Calculated properties

[transition-state theory on r2SCAN+rVV10] a-C:H (36 at.% H, C96H54), one CO2 molecule, at the bottleneck of one cell, 17-membered C ring, centered 1.46 Å from the nearest atom of the unperturbed glass, shortest contact O–H 1.98 Å (remark: not checked against measurements; the glass is a bond-switching model; for the intact gas, which may also react with the glass; uncertain by an order of magnitude or more; a real film may be far more permeable): log10 of that cell's dilute-gas permeability in mol/(m s Pa) at 200 °C = -36.3, log10 of that cell's dilute-gas permeability in mol/(m s Pa) at 400 °C = -30.3
[transition-state theory on r2SCAN+rVV10] H-free a-SiO_xC_y with 9 at.% C (cell composition Si42C10O64), one Cl2 molecule, single-cell bottleneck in a ring containing 12 silicon, 2 carbon and 10 oxygen atoms, center-to-nearest-atom distance 2.88 Å in the pristine glass, closest approach 2.93 Å between Cl and O (remark: not checked against measurements; the glass is a bond-switching model; for the intact gas, which may also react with the glass; the top is approximate, as no saddle converged; uncertain by an order of magnitude or more; a real film may be far more permeable): log10 of that cell's dilute-gas permeability in mol/(m s Pa) at 200 °C = -13.9, log10 of that cell's dilute-gas permeability in mol/(m s Pa) at 400 °C = -14.3, log10 of that cell's dilute-gas permeability in mol/(m s Pa) at 900 °C = -14.5
[transition-state theory on r2SCAN+rVV10] non-crystalline SiO2 of normal mass density from a bond-switching simulation, one N2 molecule, at one supercell's bottleneck, ringed by 8 Si and 8 O atoms and centred 2.03 Å from the nearest atom of the empty host, with a closest N–O contact of 2.52 Å (remark: this method missed its lab check on average over such films; the glass is a bond-switching model; the top is approximate, as no saddle converged; uncertain by an order of magnitude or more; this model of silica is too open, and so too permeable): log10 of that cell's dilute-gas permeability in mol/(m s Pa) at 25 °C = -32.5, log10 of that cell's dilute-gas permeability in mol/(m s Pa) at 200 °C = -26.0, log10 of that cell's dilute-gas permeability in mol/(m s Pa) at 400 °C = -22.7, log10 of that cell's dilute-gas permeability in mol/(m s Pa) at 900 °C = -19.2
[transition-state theory on r2SCAN+rVV10] p-OSG (SiCOH) with 2 CH3 per 3 Si (cell composition Si27C18O45H54), one HF molecule, at one supercell's bottleneck, with a closest H–H contact of 1.92 Å and its centre 2.56 Å from the nearest atom of the empty host (remark: not checked against measurements; the glass is a bond-switching model; a lower path may be missing; uncertain by an order of magnitude or more; a real film may be far more permeable): log10 of that cell's dilute-gas permeability in mol/(m s Pa) at 200 °C = -11.7, log10 of that cell's dilute-gas permeability in mol/(m s Pa) at 400 °C = -12.1
[transition-state theory on r2SCAN+rVV10] amorphous Si4O5N2, one Cl2 molecule, at one cell's bottleneck, in a ring of 6 Si, 1 N and 5 O atoms, centred 1.95 Å from the nearest atom of the undisturbed glass, closest contact Cl to O 2.65 Å (remark: not checked against measurements; a learned potential made the glass; for the intact gas, which may also react with the glass; uncertain by an order of magnitude or more; a real film may be far more permeable): log10 of that cell's dilute-gas permeability in mol/(m s Pa) at 25 °C = -59.7, log10 of that cell's dilute-gas permeability in mol/(m s Pa) at 200 °C = -43.6, log10 of that cell's dilute-gas permeability in mol/(m s Pa) at 400 °C = -35.5, log10 of that cell's dilute-gas permeability in mol/(m s Pa) at 900 °C = -27.1
[transition-state theory on rev-vdW-DF2 on r2SCAN+rVV10 geometries] amorphous SiOCN with 11% H (modelled as Si40O40N18C10H14), one Kr atom (remark: not checked against measurements; the glass is a bond-switching model; uncertain by an order of magnitude or more; a real film may be far more permeable): base-10 logarithm of the dilute-gas permeability P in mol/(m s Pa) at 200 °C, median across 5 cells = -32.2, base-10 logarithm of the dilute-gas permeability P in mol/(m s Pa) at 400 °C, median across 5 cells = -26.9
[transition-state theory on r2SCAN+rVV10] a-SiO2 with OH:Si = 1:6 (Si36O75H6 cell), one Ne atom, at one supercell's bottleneck, ringed by 12 Si and 12 O atoms and centred 2.45 Å from the nearest atom of the empty host, with a closest Ne–O contact of 2.58 Å (remark: not checked against measurements; the glass is a bond-switching model; uncertain by an order of magnitude or more; a real film may be far more permeable): log10 of that cell's dilute-gas permeability in mol/(m s Pa) at 25 °C = -14.2, log10 of that cell's dilute-gas permeability in mol/(m s Pa) at 200 °C = -13.9, log10 of that cell's dilute-gas permeability in mol/(m s Pa) at 400 °C = -13.8